substitutional Cl at the Rh site of the Σ5 (310)[001] symmetric tilt grain boundary in CsCl-type RhAl (solute swapped for a Rh atom 1.2 Å from the plane of the boundary, one per 0.84 nm² of boundary area) was studied in r2SCAN meta-GGA (remark: not checked against measurements; the solute relaxes over 1 Å off that site), where its ΔE_seg from a substitutional site in bulk RhAl (negative = attractive) equals -1.98 eV. Within HSE06 hybrid DFT, the aluminum interstitial in rhombohedral bismuth telluride (No. 166) (Δμi = 0 for all elements, relative to the elemental phases) (remark: a lower state may be missing; not checked against measurements) is found to have a defect formation energy with EF halfway between the VBM and CBM of -0.17 eV. A vacancy of O next to interstitial H in anatase TiO2 (I41/amd) (charge +1, C2v symmetry, local vibrational mode: the 2nd highest of 2) was studied in HSE06 at r2SCAN's lattice (remark: the H fills the vacancy), where its ω_harm (72-site cell, 1 k-point) equals 1063 1/cm. Within r2SCAN molecular dynamics, the recoil ejection of Zn from the surface of reconstructed amorphous InGaZnO4 with OH (kick along the outward normal to the Zn atom, which has 4 Zn-O bonds to the surface and lies 1.66 Å below the highest atom, 1.16 nm² cell at 0 K, one trajectory after a recoil of 14.99 eV, the departing fragment being the kicked atoms with any ligands that hung on them, less any that have broken away) (remark: a learned potential made the glass) is found to have a normal kinetic energy of the departing fragment at 70.69 fs of 3.00 eV, a normal kinetic energy of the departing fragment at 90.19 fs of 2.10 eV, a normal kinetic energy of the departing fragment at 111.19 fs of 1.26 eV and a normal kinetic energy of the departing fragment at 154.89 fs of 0.30 eV. The reaction Si-O + HBr → Si-Br + H-O of one molecule with one Si-O bond in methyl-terminated OSG (SiCOH) with Me/Si ≈ 0.33 (Si30C10O55H30 cell) (at a typical Si–O–Si linkage of 137°, breaking bond 1.62 Å, target Si bonded to 4 O, leaving O to 2 Si) was studied in rev-vdW-DF2 on r2SCAN+rVV10 geometries (remark: barely checked against measurements; the glass is a bond-switching model; probably about 0.2 eV too low, to judge by coupled cluster on molecules; the attacked bond doesn't fully break), where its E(TS) − E(free molecule) − E(empty glass) equals 1.42 eV and its ETS − E(lowest state of the molecule beside the bond) equals 1.34 eV. An O atom (bonded to 3 Ga; 3.49 Å from the defect) at interstitial H (charge -1; as a hydroxyl; nearest metals Ga at 2.3 Å, Ga at 2.4 Å, Ga at 2.4 Å, Zn at 2.7 Å and Ga at 3.1 Å) in amorphous ternary oxide containing gallium and zinc in a mole ratio of 5 to 1 was studied in HSE06 on r2SCAN geometries (remark: such values missed their lab check; a learned potential made the glass; metals trap two of the electrons; includes a lasting rearrangement of the glass), where its ¹⁷O C_Q equals 5.56 MHz. Within HSE06 hybrid DFT, substitutional antimony on the zinc site in ordered Mg0.25Zn0.75Se (No. 215) (chemically ordered alloy) (remark: the host's gap may be too narrow) is found to have an E(+2/+1) - E_VBM of 0.45 eV, an E_CBM - E(+2/+1) of 2.19 eV, an E(+1/0) - E_VBM of 1.96 eV, an E_CBM - E(+1/0) of 0.68 eV, an E(0/-1) - E_VBM of 2.49 eV and an E_CBM - E(0/-1) of 0.15 eV. A Zn atom (neighbours O at 1.84, 1.85 and 1.99 Å; nearest metal Ga at 2.96 Å; 2.58 Å from the defect) at an O vacancy (charge +2; the missing O was bonded to 2 Ga and 1 Zn; nearest metals Zn at 2.6 Å, Ga at 2.9 Å, Ga at 3.0 Å, Zn at 3.1 Å and Zn at 3.2 Å) in a-In–Ga–Zn–O with cation ratio In:Ga:Zn = 1:1:2 was studied in HSE06 ΔSCF on r2SCAN geometries (remark: not checked against measurements; a learned potential made the glass; includes a lasting rearrangement of the glass; without the cell's charged background, about 0.2 eV higher per unit of positive charge), where its Zn 2p chemical shift in binding energy, referenced to the average of all Zn sites in the defect-free film equals 0.73 eV. Substitutional sulfur on the oxygen site in corundum (aluminum oxide) (1E20 defects/cm3 of charge +4, S shifted off its lattice site (interstitial-like, adjacent vacancy), phonon scattering by carriers not included) was studied in r2SCAN + T-matrix and Boltzmann transport (remark: this method missed its lab check on dopants that give free carriers), where its average phonon-defect scattering rate at 2 THz due to the mass difference only equals 0.025 ns⁻¹, its average phonon-defect scattering rate at 3 THz due to the mass difference only equals 0.14 ns⁻¹, its average phonon-defect scattering rate at 4 THz due to the mass difference only equals 0.48 ns⁻¹, its average phonon-defect scattering rate at 6 THz due to the mass difference only equals 3.7 ns⁻¹, its average phonon-defect scattering rate at 8 THz due to the mass difference only equals 14 ns⁻¹ and its average phonon-defect scattering rate at 12 THz due to the mass difference only equals 27 ns⁻¹. A pair made of substitutional nitrogen on the oxygen site and an oxygen monovacancy in cuprite (copper(I) oxide) (charge -1, Cs but nearly C3v symmetry, local vibrational mode: the highest of 3) was studied in r2SCAN meta-GGA (remark: the structure may be metastable in r2SCAN), where its fractional contribution of the defect's nitrogen atom to the kinetic energy of the mode equals 0.81, its fraction of the mode's kinetic energy on a Cu atom 1.81 Å from the defect's N atom equals 0.08, its greater of the fractional contributions to the mode kinetic energy from the 2 Cu neighbours 1.80 Å away from the N of the defect equals 0.05, its fraction of the mode's kinetic energy on a Cu atom 1.80 Å from the defect's N atom (smaller fraction of 2 such atoms) equals 0.02 and its displacement angle θ relative to ⟨110⟩ (defect N) equals 24 deg. The recoil ejection of W from the surface of clean (100)-oriented tungsten surface (recoil direction 25° off the outward surface normal, random unblocked azimuth, given to an outermost W atom with 9 W-W bonds to the surface, 0.80 nm² supercell, 0 K) was studied in r2SCAN meta-GGA (remark: this method missed its lab check on differences between elements' cohesive energies; r2SCAN probably overstates the slab's magnetism; the free atom's calculated spin isn't the real one's), where its energy required to fully detach neutral W without re-optimisation of any atomic positions equals 7.83 eV. Within rev-vdW-DF2//r2SCAN+rVV10, the etch step (*Ge)GeHCl2 + HF(g) + H2O(g) → *GeH + GeHCl2F(g) + H2O(g) (HF breaking the last Ge-Ge back bond, with H2O as the proton's relay) on Ge(111) surface with each topmost Ge atom bonded to one H atom (1.25 nm² supercell) (remark: not checked against measurements) is found to have a pre-reaction coadsorption energy of the two molecules (negative values indicate binding) of -0.83 eV, a relative energy of the separated products (separated reactants = 0) of 0.31 eV, a reaction energy from separated reactants to adsorbed products of -0.15 eV and an energy required to desorb both gaseous products of 0.46 eV. The hydrogen interstitial in distorted-rutile niobium dioxide (No. 88) (Δμi = 0 for all elements, relative to the elemental phases) was studied in r2SCAN with HSE06 band edges (remark: a lower state may be missing; not checked against measurements), where its defect formation energy with EF halfway between the VBM and CBM equals 0.52 eV and its preferred defect charge q with the electron chemical potential at mid-gap equals 1 e. Within r2SCAN meta-GGA, C on S's site next to a vacancy of W in 2H-WS2 (P63/mmc) (2H polytype, at the measured lattice, charge 0, C1 symmetry, local vibrational mode: the 5th highest of 6, mostly of atoms other than the defect's C, in a phonon gap) is found to have a squared amplitude of the normalized mass-weighted eigenvector on a nearby S atom (smaller value of 2 such atoms) of 0.02. Within harmonic transition-state theory on optB88-vdW//rev-vdW-DF2, the reaction CH2C(CH2)NC* → CH2CCH2* + CN* on Ni-terminated δ-Ni2Si(100) (axes b < a < c) precovered with 7.6 Si per nm² (1.05 nm² surface supercell) (remark: the same calculation in rev-vdW-DF2 missed its lab check on clean surfaces' barriers; the barrier may be too high, as the path starts above the reactants' lowest state) is found to have a decadic logarithm of the forward rate coefficient in s⁻¹ at 200 °C of 0.3, a decadic logarithm of the forward rate coefficient in s⁻¹ at 300 °C of 2.7, a decadic logarithm of the forward rate coefficient in s⁻¹ at 400 °C of 4.3 and a log₁₀(k_−1/s⁻¹), reverse step, per site with θ = 1 for each reacting adsorbate, T = 300 °C of 4.0. Within r2SCAN on HSE06 geometries, a pair made of substitutional silicon on the zirconium site and substitutional titanium on the zirconium site in monoclinic zirconium dioxide (No. 14) (charge -1, spin 1/2, about C1 symmetry, nucleus: O with 1 Ti at 2.01 Å and 2 Zr at 2.08 to 2.12 Å, 2.01 Å from the atom with the most spin) (remark: in a test radical the isotropic part was over 25% off the all-electron value) is found to have a ¹⁷O Fermi contact term of 2.89 MHz and a ¹⁷O anisotropic hfi parameter (A∥ − a)/2 of -2.11 MHz. Within r2SCAN meta-GGA, an O atom (bonded to 2 In and 2 Zn; to 1 In and 3 Zn without the defect; 2.81 Å from the defect) at an O vacancy holding one H (charge -1; as H on metal; the missing O was bonded to 1 In and 3 Zn; nearest metals Zn at 1.9 Å, Zn at 2.1 Å, Zn at 2.1 Å, In at 2.2 Å and Zn at 3.1 Å) in amorphous In-Zn oxide (In:Zn = 1:3) (remark: such values missed their lab check; a learned potential made the glass; it may ionize in a larger cell; metals trap two of the electrons, and in HSE06 such forms are almost never as stable as charge +1) is found to have a ¹⁷O C_Q of -3.08 MHz and a ηQ of 0.45. Within r2SCAN meta-GGA, a pair made of substitutional germanium on the silicon site and the hydrogen interstitial in low quartz (silica) (ground-state configuration in each charge state) (remark: not checked against measurements) is found to have a relaxation volume of the defect with charge -1, electron chemical potential at the VBM of 36.3 Å3, a trace of the relaxation volume tensor for q = -1, EF at the CBM of 21.4 Å3, a rate of change of the formation energy with equibiaxial tensile strain in (001), charge -1, Fermi level at the top of the valence band of -181 meV/%, a dE_f/dε for uniaxial stress ∥ [100] (ε > 0 in tension, q = -1, EF = E_VBM, min. over orientations) of -99 meV/% and a max. dE_f/dε over orientations (uniaxial stress ∥ [100], tensile ε > 0, q = -1, EF = E_VBM) of -35 meV/%. Within r2SCAN meta-GGA, an O atom (bonded to 1 In, 1 Ga and 1 Zn; to 1 In, 1 Ga and 2 Zn without the defect; 1.76 Å from the defect) at interstitial H (charge -1; as a hydroxyl; nearest metals Zn at 2.3 Å, Zn at 2.4 Å, Zn at 2.5 Å, In at 2.9 Å and Zn at 2.9 Å) in a-In–Ga–Zn–O with cation ratio In:Ga:Zn = 5:1:6 (remark: not checked against measurements; a learned potential made the glass; it may ionize in a larger cell; metals trap two of the electrons, and in HSE06 such forms are almost never as stable as charge +1; includes a lasting rearrangement of the glass; without the cell's charged background, about 0.2 eV higher per unit of positive charge; with the core hole its sign may differ) is found to have an initial-state O 1s core-level shift (CLS) from the mean O binding energy in the defect-free film of 0.54 eV and an initial-state chemical shift of the O 1s XPS binding energy from the same atom's defect-free value of -0.35 eV. An O atom (bonded to 3 Ga; 3.05 Å from the defect) at an O vacancy holding one H (charge +1; as H on metal; the missing O was bonded to 3 Ga; nearest metals Ga at 1.8 Å, Ga at 1.9 Å, Ga at 2.8 Å, Ga at 3.5 Å and Ga at 3.7 Å) in amorphous ternary oxide containing gallium and zinc in a mole ratio of 2 to 1 was studied in r2SCAN meta-GGA (remark: not checked against measurements; a learned potential made the glass; includes a lasting rearrangement of the glass; without the cell's charged background, about 0.2 eV higher per unit of positive charge; with the core hole its sign may differ), where its initial-state O 1s core-level shift (CLS) from the mean O binding energy in the defect-free film equals 0.05 eV and its initial-state chemical shift of the O 1s XPS binding energy from the same atom's defect-free value equals 0.06 eV. Within rev-vdW-DF2, the band of the rock of NH2 bonded to Si (one mode per cell) at the reacting site after the step N-HfCl2(NH2)* + NH3 → N-HfCl(NH2)2* + HCl (earlier: HfCl4 binds at N-H and loses Cl as HCl, then NH3 replaces the grafted group's Cl with NH2, releasing HCl) on β-Si3N4(0001) with surface densities of 6.0 nm⁻² for NH2 and 6.0 nm⁻² for NH (1.5 nm² supercell) (remark: not checked against measurements; the product may have lower forms; less sure, as it couples to atoms that were held) is found to have an IR intensity per cell from the dynamic dipole normal to the surface of 0.0 km/mol. Within r2SCAN+rVV10//rev-vdW-DF2, the reaction Me-amd* → CH3CNCH3* + CH3N* on Sc/Si-terminated ScSi(010) (axes c < a < b) (Me-amd: N,N'-dimethylacetamidinate) (remark: not checked against measurements) is found to have an energy of reaction with all species adsorbed separately of 0.86 eV. Within harmonic transition-state theory on optB88-vdW//rev-vdW-DF2, the reaction SiHC(CH3)(NCH3)2* → Me-amd* + SiH* on Co(0001) (Me-amd: N,N'-dimethylacetamidinate) (remark: the same calculation in rev-vdW-DF2 missed its lab check on barriers; the saddle has no imaginary mode on a rigid slab) is found to have a decadic logarithm of the forward rate coefficient in s⁻¹ at 200 °C of 12.0, a decadic logarithm of the forward rate coefficient in s⁻¹ at 300 °C of 12.1, a decadic logarithm of the forward rate coefficient in s⁻¹ at 400 °C of 12.2 and a log₁₀(k_−1/s⁻¹), reverse step, per site with θ = 1 for each reacting adsorbate, T = 300 °C of -3.6. As substituting for the Si atom at a dangling-bond site (three C back bonds) near the interface between SiO2 and the polar faces of 4H-SiC (0.8 Å inside 4H-SiC from interface 1, SiO2/4H-SiC on the (0001) Si face) was studied in HSE06 hybrid DFT (remark: one site in one model; shallow levels aren't counted), where its stable charge state at the VBM of 4H-SiC equals 1 e and its stable charge state at the CBM of 4H-SiC equals 0.00 e.